Simulation summary

crystal & system & functional & remark & result \\
\hline
a-B$_2$Ca$_2$O$_5$ gate dielectric on 4H-SiC & - & r²SCAN with hybrid band edges & a learned potential made the glass; this method failed a lab check: barrier for electrons & conduction band offset (B$_2$Ca$_2$O$_5$ relative to 4H-SiC) 0.968 eV \\
Lu5Si3 on diamond(110) & - & r²SCAN with HSE06 band edges & this method failed its lab check & electron injection barrier 4.24 eV; hole injection barrier 1.06 eV \\
tetragonal Ba$_2$Nb$_5$O$_9$(001)/rhombohedral KNdTe$_2$(10$\bar{1}$4) interface & - & r²SCAN+rVV10 with HSE06 band edges & this method failed a lab check: a barrier's change between two metals on one substrate; 4f levels left out & electron injection barrier 1.08 eV; hole injection barrier 0.51 eV \\
film of Au(001) on NaTaO$_3$(120) (orthorhombic perovskite structure) & - & r²SCAN+rVV10 with HSE06 band edges & - & electron injection barrier 0.50 eV \\
palladium contact on GaAs, Pd(001)/GaAs(001), with antimony on the arsenic site at the interface & at a coverage of 1.56 × 10¹⁴ atoms cm⁻² & r2SCAN & an idealized interface; this method failed its lab check on Si and Ge & n-type Schottky barrier Φ$_{Bn}$ 0.58 eV; barrier height for hole injection from the contact 0.38 eV \\
NbRh on GaN(000-1) & - & r²SCAN with HSE06 band edges & this method failed its lab check & electron injection barrier 0.64 eV; hole injection barrier 2.51 eV \\
monolayer α-In2Se3 (octahedral In down) on Pb(100) & - & r²SCAN+rVV10 with HSE06 band edges & this method failed a lab check: a barrier's change between two contacts, against spectra & electron injection barrier -0.446 eV; hole injection barrier 1.984 eV \\
Si(111)–YPt$_3$ interface & - & r²SCAN with HSE06 band edges & this method failed its lab check & electron injection barrier 0.35 eV; hole injection barrier 0.76 eV \\
L12 ScRh$_3$(110)/perovskite GdGaO$_3$(001) interface & - & r²SCAN+rVV10 with HSE06 band edges & this method failed a lab check: a barrier's change between two metals on one substrate; 4f levels left out & electron injection barrier 2.45 eV; hole injection barrier 3.37 eV \\
Pnnm PtGe2(101) on P21/c La2SiO5(010) & - & r²SCAN+rVV10 with HSE06 band edges & this method failed a lab check: a barrier's change between two metals on one substrate & electron injection barrier 2.63 eV; hole injection barrier 3.61 eV \\
GaN(10$\bar{1}$0)–Pd$_2$Ga interface & - & r²SCAN with HSE06 band edges & this method failed its lab check & electron injection barrier 1.40 eV; hole injection barrier 1.75 eV \\
Cr(110) on HfO2(111) (baddeleyite structure) & - & r²SCAN+rVV10 with HSE06 band edges & - & electron injection barrier 1.38 eV \\